Simulation summary

gas-phase dissociative ionization e⁻ + Ru(dmpd) → Ru⁺ + dmpd + 2 e⁻, dmpd: 2,4-dimethylpentadienyl by B2GP-PLYP-D3(BJ)//ωB97X-D3(BJ) (remark: not checked against measurements; an atom's spin-orbit lowering may be too small; spin-contaminated) -> minimum energy thermochemically required for the reaction at 0 K 10.51 eV
the aqueous cleavage of the Si-N bond of SiF3-N(SiH3)2 (a cluster model of silicon nitride) by HO2⁻ (keeping its O-O bond), 3 further explicit waters, etchant at 1 mol/L, associative path by r2SCAN-D4/SMD//B3LYP-D4 (remark: this method missed its lab check; ωB97M-V's Si-N barriers are far below those from measured etch rates) -> ΔG‡ at 25 °C (maximum rise in G from the reactants or any prior on- or off-path minimum) 61.5 kJ/mol, log10 of the per-bond transition state theory rate in s⁻¹ at 25 °C in 1 M etchant 2.0
surface reaction CH3O_ads → HCHO_ads + H_ads on single-crystal Ru(10-11) by RPBE//rev-vdW-DF2 -> activation energy (E_a) relative to the adsorbed reactant state 0.84 eV
amorphous Si3N4 with 4.3 NH2 and 4.3 NH per nm², reaction [CHO2]* + HfCl4 → Cl* + [CHO2]HfCl3 at a full inhibitor layer of HCOOH (bound by HCOOH + NH2* → CHO2* + NH3; 4.3 per nm²), 1.16 nm² cell, gas at 10 Pa by transition-state theory on ωB97M-V//r2SCAN+rVV10 (remark: not checked against measurements; its edge-sharing tetrahedra may be unusually reactive; one patch of a glass that a learned potential made; the slab has a lower form; with estimated vibrations) -> log₁₀ of the net reaction rate per surface site (s⁻¹) at 150 °C, side reactions ignored -14.1, log₁₀ of the net reaction rate per surface site (s⁻¹) at 250 °C, side reactions ignored -9.2, log₁₀ of the net reaction rate per surface site (s⁻¹) at 350 °C, side reactions ignored -5.8
gaseous Ir(C5Me5)(CO)2, name: dicarbonyl(pentamethylcyclopentadienyl)iridium by ωB97X-D3(BJ) -> minimum Ir–C distance between central atom and ligand 1.860 Å, largest Ir–C separation between centre and ligand 2.279 Å, C–Ir–C valence angle 90 deg, C-Ir-C5Me5 angle 135 degrees
Ni(tmeda)Cl2 adsorbed on Si-terminated NiSi2(111), tmeda: tetramethylethylenediamine by detailed balance with unit sticking on optB88-vdW//rev-vdW-DF2 (remark: the same calculation in rev-vdW-DF2 missed its lab check on binding energies; some starts fell apart, so it may be short-lived) -> base-10 logarithm of the desorption rate constant in s⁻¹ at 200 °C -1.2, base-10 logarithm of the desorption rate constant in s⁻¹ at 300 °C 1.9, base-10 logarithm of the desorption rate constant in s⁻¹ at 400 °C 4.0
gaseous Ru(N2), name: (dinitrogen)ruthenium by ωB97M-V//ωB97X-D3(BJ) (remark: not checked against measurements; unsure, as CCSD(T) disagrees; spin-contaminated) -> EA_vert 0.67 eV, adiabatic electron affinity 0.69 eV, anion VDE 0.78 eV
a free-standing (100) film of 6 cation layers cut from non-polar orthorhombic (Pbcn) Hf0.5Zr0.5O2, indexed on a 4.9 × 5.7 × 5.2 Å cell, Hf and Zr in alternate planes, at -3% biaxial strain, bare by LDA on r2SCAN+rVV10 geometries (remark: not checked against measurements) -> energy of the corresponding bulk at the same strain with respect to unstrained monoclinic (P21/c) bulk 191.6 meV per cation